Calculated properties

We ran DFT (LDA) on cadmium nitride (R-3c) and found that its electronic density of states near the Fermi level (within about 0.2 eV) is 0.127 states/eV per atom.